Compound; Space group; Case; Theory; Result
Zr2LaNaO6; R3; -1.5% uniaxial strain parallel to [1-100]; DFT-PBEsol; "E_strained − E_unstrained 1.919 meV per atom; uniaxial tensile stress (negative in compression) -2.912 GPa"
WZnO4; P2/c; -2% (010) biaxial strain; PET-MAD-S 1.6+D3(BJ) (machine-learned potential); "E_strained − E_unstrained 7.206 meV per atom; mean in-plane stress (negative in compression) -5.405 GPa"